Computed values

With evGW0@r2SCAN, we obtain for tetragonal B7N4As3 (I-4m2, tetragonal) a calculated band gap Eg of 0.87 eV. Calculations on tetragonal AlNbO4 (aluminium niobate) (I4_1md, tetragonal) with HSE yield a calculated minimum direct band gap of 3.758 eV. With PET-MAD-S 1.6 (machine-learned potential), we obtain for tetragonal Pb4S3Se (I4/mmm, tetragonal) an E_f of -0.70 eV/atom. Calculations on tetragonal AlGaP2 (P-4m2, tetragonal) (-1.6% biaxial strain in the (110) plane) with DFT-LDA yield a strain energy per atom of 4.518 meV per atom and a half-trace of the in-plane stress tensor (compression negative) of -2.306 GPa. Calculations on tetragonal K2CsOCl (P4/mbm, tetragonal) with GGA-PBEsol (remark: doubtful) yield a directional harmonic mean hole mass ⟨1/mh*⟩⁻¹ of 0.834 m0. With r²SCAN, we obtain for Li3PTeSe3 (Cm) (+0.75% biaxial strain in the (100) plane) a static εr of 8.4. With r²SCAN, we obtain for BaO4Br2 (Ccce) an orientationally averaged electronic relative permittivity εr,∞ of 3.161 and a direction-averaged n(0) of 1.778. With GAM, we obtain for cubic AlGaAgNi (F-43m, cubic) a calculated band gap Eg of 0.00 eV.